Calculated properties

RuCp2 adsorbed on bare anatase TiO2(101), molecularly adsorbed at 0.86 per nm² by RPA@PBEsol//r²SCAN+rVV10 (remark: not checked against measurements) → adsorption energy, negative when adsorption is favourable -0.53 eV
theta-alumina, V_Al center, charge +2, spin 3/2, on the Al site with 4 O at a mean 1.77 Å, about C1 symmetry, nucleus: O with 3 Al at 1.79 to 1.93 Å, 4.73 Å from the atom with the most spin by HSE (remark: a lower, rearranged state exists; the state is in doubt; the ground state is unsure) → isotropic ¹⁷O HFCC -14.8 MHz, b(¹⁷O) in A∥ = a + 2b -24.9 MHz, C_Q(¹⁷O) -6.32 MHz, EFG asymmetry (V_xx − V_yy)/V_zz 0.42, local spin population from Voronoi analysis 0.452 electrons, l = 0 projected spin population in the atom's PAW sphere 0.009 electrons
diamond cubic Si (Fd-3m), Co on Si's site, charge -2, spin 3/2, about Td symmetry, nucleus: Si with 4 Si at 2.35 to 2.36 Å, 5.94 Å from the atom with the most spin, mean of 12 alike by DD-PBE0 on HSE06 geometries (remark: sensitive to the k-mesh) → local spin population from Voronoi analysis 0.018 electrons
gaseous Ge(SH), name: (sulfanyl)germanium by ωB97M-V//ωB97X-D3(BJ) → germanium 4p content of the orbital containing the added electron in the relaxed negative ion 88 %, sulfur 3p content of the orbital containing the added electron in the relaxed negative ion 10 %, r_rms (added-electron orbital, anion at its optimized geometry) 2.1 Å
beta-silicon nitride, Mn_Si center, charge -2, spin 5/2, about Cs symmetry, nucleus: Si with 4 N at 1.65 to 1.76 Å, 3.04 Å from the atom with the most spin, mean of 2 alike by HSE (remark: the isotropic part lacks core polarization) → ²⁹Si A-tensor principal component of least magnitude -3.80 MHz, intermediate-magnitude principal value of the ²⁹Si hyperfine tensor -4.11 MHz, ²⁹Si principal hyperfine coupling constant of largest magnitude -5.57 MHz
HfF4(100), ligand transfer F* + SiCl2(CH3)2 → Cl* + SiFCl(CH3)2, which hands Cl to a top Hf atom (originally bonded to 6 F), 1.52 nm² cell by HSE06-D3(BJ)//r²SCAN+rVV10 (remark: r2SCAN+rVV10 missed its lab check on barriers) → activation barrier relative to the adsorbed state 1.01 eV, E_TS − E_separated reactants 0.11 eV, reverse activation energy from the adsorbed products 0.99 eV, largest cumulative energy rise from any state to a later one on the reaction and desorption pathway 1.01 eV
isolated Ne⁰–Mg⁰ atom pair, energies in the center-of-mass system, collision at zero impact parameter, lowest state found by scalar-relativistic CCSD(T) (remark: not checked against measurements) → distance of closest approach at 1000 eV 0.3267 Å, distance of closest approach at 3000 eV 0.1946 Å
gaseous RhHCl2, name: dichlorohydridorhodium by ωB97M-V//ωB97X-D3(BJ) (remark: not checked against measurements) → vertical electron detachment energy of the anion 3.73 eV
PhEt adsorbed on α-cristobalite SiO2(101) with 4.9 single silanols per nm², coverage 0.61 per nm², intact by HSE06-D3//r²SCAN+rVV10 (remark: the same calculation in r2SCAN+rVV10 missed its lab check) → adsorption energy, negative when adsorption is favourable -0.75 eV
gaseous CHF3, 10 Pa partial pressure, N₂ buffer gas at 100 Pa by unimolecular rate theory on CCSD(T)//PBE0-D3(BJ) (remark: the same calculation in ωB97M-V missed its lab check on main-group rates) → log10(k_tot/s⁻¹) for one-step unimolecular decomposition at 100 °C -29.4, log10(k_tot/s⁻¹) for one-step unimolecular decomposition at 200 °C -20.4, log10(k_tot/s⁻¹) for one-step unimolecular decomposition at 300 °C -14.7, log10(k_tot/s⁻¹) for one-step unimolecular decomposition at 400 °C -10.6
amidinate ligand transfer to the Ru(0001) surface (RuO(Me-amd)* → RuO* + Me-amd*), Me-amd: N,N'-dimethylacetamidinate by rev-vdW-DF2 (remark: this method missed its lab check) → activation energy (E_a) relative to the adsorbed reactant state 0.52 eV
gaseous LaH2(OH), name: dihydrido(hydroxo)lanthanum by ωB97M-V//ωB97X-D3(BJ) → lanthanum 6s content of the orbital containing the added electron in the relaxed negative ion 35 %, lanthanum 5d content of the orbital containing the added electron in the relaxed negative ion 27 %, excess-electron MO fraction outside the free atoms' occupied AO shells (optimized anion) 35 %, r_rms (added-electron orbital, anion at its optimized geometry) 3.0 Å
bare RuAl(110), F atom (bonded to B, and to Ru of the surface; one of 2 alike) of intact adsorbed BF3, coverage 1.00 per nm² by r²SCAN ΔSCF on r²SCAN+rVV10 geometries (remark: not checked against measurements) → F 1s binding energy shift relative to F bonded to B in gas-phase BF₃ (work function of the adsorbate-free surface added) -4.27 eV, ΔBE_initial(F 1s) vs. F bonded to B in BF₃(g), with Φ of the adsorbate-free surface added -0.52 eV, final-state component ΔE_final of the F 1s shift from F bonded to B in BF₃ gas, after addition of the work function of the surface without adsorbate -3.75 eV
germanium, N_Ge center, net charge -1 per defect, number density 1 x 10^20/cm^3, scattering by free charge carriers excluded by r²SCAN + T-matrix and Boltzmann transport (remark: this method missed its lab check on dopants that give free carriers; sensitive to a small gap between the defect's levels) → phononic thermal conductivity k_ph at 200 K 59.0 W/m-K, phononic thermal conductivity k_ph at 400 K 32.9 W/m-K, phononic thermal conductivity k_ph at 600 K 22.8 W/m-K
m-hafnium oxide, V_Hf center, spin magnetic moments of 0 and 1 μB in charge states -2 and -3, respectively, metastable in charge state -2 by HSE (remark: one charge is never the lowest (negative U); one vibration describes it poorly; from an extrapolated curve; such values missed their lab check) → electron–phonon coupling strength (Huang–Rhys factor) in charge state -2, from the geometry of charge state -3 51
isolated Cu⁰–Y⁰ atom pair, lowest state found, referenced to the free atoms by scalar-relativistic CCSD(T) (remark: not checked against measurements; less sure, as one determinant describes the pair poorly) → V(r = 0.9 Å) 184.9 eV, V(r = 1 Å) 113.8 eV, V(r = 1.1 Å) 71.45 eV, V(r = 1.2 Å) 45.10 eV, V(r = 1.3 Å) 28.44 eV, V(r = 1.4 Å) 17.92 eV
free-standing β-Ga₂O₃ (100) slab (C2/m phase) with 6 cation layers, indices based on a 12.2 × 3.0 × 5.8 Å unit cell, 2×1 supercell, coverage of 2 H₂O per 35 Å² on each side by one-shot HSE06 on r²SCAN+rVV10 orbitals and geometries (remark: not checked against measurements; sensitive to the arrangement of H; the k-mesh can miss a band edge) → IP (surface with the higher vacuum level) 7.29 eV, surface ionization potential on the side where the vacuum level lies lower 6.88 eV, E_vac − E_CBM at the surface with the higher vacuum level 3.04 eV, χ (surface with lower E_vac) 2.63 eV, computed bandgap energy (counting any surface states) 4.25 eV
H₃PO₄-facilitated splitting of the Si–N linkage of Si(NH₂)₂(OH)-NH₂ (a molecular model of silicon nitride) by water in aqueous media, extra explicit waters: 3, etchant: 1 M, mechanism: associative by r²SCAN-D4/SMD//B3LYP-D4 (remark: this method missed its lab check; in ωB97M-V/SMD it lies below a neighboring minimum, so is no barrier from that side) → relative Gibbs energy of TS2 (2 H transfers, 25 °C, separated reactants = 0) -31.9 kJ/mol
orthorhombic Y₃Ge₅, crystal structure from r2SCAN, cell edges a, c, b in order of increasing length by r²SCAN + SOC + Boltzmann transport with a constant relaxation time (remark: the same calculation in r2SCAN missed its lab check on Hall coefficients for a constant mean free path; a component's sign depends on the scattering that is assumed; so anisotropic that a polycrystal's value can lie far from the mean) → low-field Hall coefficient R_0 for H ∥ a at T = 295 K 1.22 ×10⁻¹⁰ m³/C, normal Hall coefficient at 295 K (low field along b, negative for n-type conduction) -0.701 ×10⁻¹⁰ m³/C, ordinary weak-field Hall coefficient at 295 K with the field along the c axis (negative for electron-like carriers) 8.77 ×10⁻¹⁰ m³/C, direction-averaged ordinary low-field Hall coefficient R_H at 295 K (negative for electrons) 3.10 ×10⁻¹⁰ m³/C
amorphous 1:4:1 indium-gallium-zinc oxide, Ga atom (neighbours O at 1.78, 1.85 and 1.85 Å; nearest metal In at 3.01 Å; 1.67 Å from the defect) at an O vacancy (charge +1; the missing O was bonded to 1 In, 1 Ga and 1 Zn; nearest metals Ga at 1.7 Å, In at 2.0 Å, Zn at 2.5 Å, Ga at 3.2 Å and Ga at 3.5 Å) by LAK on r²SCAN geometries (remark: not checked against measurements; a learned potential made the glass; the isotropic part lacks core polarization; this form is never the stable one in HSE06) → Ga-69 isotropic HFCC 750 MHz, ⁶⁹Ga hyperfine tensor principal component with the smallest absolute value 693 MHz, gallium-69 principal hyperfine parameter A of intermediate magnitude 697 MHz, ⁶⁹Ga hyperfine tensor eigenvalue of greatest magnitude 859 MHz
amorphous InGaZnO₄, O atom (bonded to 2 In and 2 Ga; 3.60 Å from the defect) at interstitial H (charge -1; as H on metal; nearest metals Zn at 1.7 Å, In at 2.1 Å, Zn at 2.9 Å, Ga at 3.0 Å and In at 3.2 Å) by r²SCAN (remark: not checked against measurements; a learned potential made the glass; usually not the lowest form at this charge; includes a lasting rearrangement of the glass; without the cell's charged background, about 0.2 eV higher per unit of positive charge; with the core hole its sign may differ) → initial-state ΔBE(O 1s) vs. the O mean in the defect-free film 0.51 eV, initial-state O 1s core-level binding energy shift relative to the same atom in the defect-free structure -0.06 eV
Mo (Im-3m), 1/2⟨111⟩ 71° mixed dislocation, Burgers vector 1/2⟨111⟩, line along ⟨111⟩, glide plane (110), dipole array with cores 22 Å apart by r²SCAN on PBEsol geometries (remark: not checked against measurements) → dislocation energy per unit length, including core and elastic contributions 1.613 eV/Å
pre-reactive complex for the protonolysis reaction PtCl₂(CO)₂ + HCOOH → Pt(HCOO)Cl(CO)₂ + HCl in the gas phase, calculated as a singlet by ωB97X-D3(BJ) → S_rel (298 K, 1 bar, separated reactants as zero) -142.5 J/(mol K), Hirshfeld charge of the first reactant fragment 0.05 e
HZO (Pc, #7), Y_Zr center, polar orthorhombic phase, Hf and Zr in alternate (001) planes, charge -1, atom: O with 1 Hf at 2.05 Å, 1 Zr at 2.08 Å and 1 Y at 2.15 Å, 2.2 Å from the defect by r²SCAN → ground-state Bader charge of O -1.34 e, Bader charge difference Δq of O (defective minus pristine crystal) -0.02 e
osmium monosilicide (Pm-3m, #221), randomly placed Si atoms on Os sites, concentration 12% on the osmium sublattice, 6.1 per 100 sites overall, frozen ions, orientationally averaged by PBEsol + Kubo-Greenwood (remark: not checked against measurements; spin-orbit coupling, which is left out, would probably raise it; many defects may have changed form on relaxing) → residual resistivity ρ_0 63.3 μΩ cm, concentration-normalised residual resistivity of the defects 10 μΩ cm per % of sites
Ag_3/h-BN monolayer, minimum-energy configuration found, non-reacted with the surface by r²SCAN+rVV10 (remark: this method missed its lab check) → average adatom–adatom binding energy per atom of the cluster, isolated-adatom reference (positive = attractive) 0.93 eV, reaction energy for cluster(N) → cluster(N−1) + isolated adatom, all adsorbed 1.01 eV, E_form per atom (vs. bulk metal) 1.95 eV, E_b = (E_slab + n E_atom − E_cluster/slab)/n 1.22 eV
an isolated pair of neutral S and W atoms, lowest electronic state found, head-on collision, by centre-of-mass energy by scalar-relativistic Hartree-Fock (remark: not checked against measurements) → distance of closest approach at 1000 eV 0.581 Å, distance of closest approach at 3000 eV 0.4104 Å
gaseous Ni(CO)3⁻, doublet, anion of: tricarbonylnickel by ωB97X-D3(BJ) → r(Ni-C) (center to ligand) 1.768 Å, C-Ni-C bond angle 120 °
hafnium-alloyed rutile TiO₂ containing 2 Hf in place of Ti per 8 formula units, single quasi-random cell, stress σ = 0, SG P1, a ≤ b (ideal rutile axes) by r²SCAN+rVV10 (remark: not checked against measurements; the cell is polar, so this may be a frozen ferroelectric's response; undoped rutile TiO2 comes out much too soft; includes local shifts around the defects) → point-charge polarization with formal ionic charges 10.3 μC/cm2
gaseous HfCl(NH2)3, name: triamidochlorohafnium by ωB97X-D3(BJ) → Hirshfeld charge of the hafnium atom 0.75 e, Hirshfeld charge of the chlorine atom -0.26 e, charge on each amido ligand (Hirshfeld) -0.16 e
amorphous 3:2:1 indium-gallium-zinc oxide, In atom (bonded to 5 O at 2.06 to 2.30 Å), defect-free, melt-quenched sample 2 by r²SCAN (remark: such values missed their lab check, which had only other elements; a learned potential made the glass) → C_Q (e²qQ/h) of ¹¹⁵In 344 MHz, electric-field-gradient (EFG) asymmetry η 0.12
one Mn atom on free-standing graphene with a single C vacancy, at 6% biaxial tension by HSE06+rVV10 on r²SCAN+rVV10 geometries (remark: the same calculation in r2SCAN+rVV10 missed its lab check) → binding energy at the most stable site, relative to the free atom (positive = bound) 6.03 eV, energy at the top of the pass-through barrier, relative to the atom far from the sheet -5.22 eV, energy at the most stable site relative to an adatom on the pristine sheet -5.49 eV, transition-state energy for passing through the sheet, relative to an adatom on the pristine sheet -4.68 eV